Calculated properties

1. gallium monophosphide (GaP), vacancy on the gallium sublattice, net spin 2 μB at charge -1 and 1 μB at charge -2: r2SCAN meta-GGA (remark: such energies were too low in their lab check) vertical photoluminescence energy for electron capture at charge -1 1.05 eV, vertical photoionisation energy for electron release from charge state -2 1.34 eV, classical (Franck-Condon) emission energy for radiative hole capture at charge -2 0.50 eV, vertical optical transition energy for hole ionization at q = -1 0.80 eV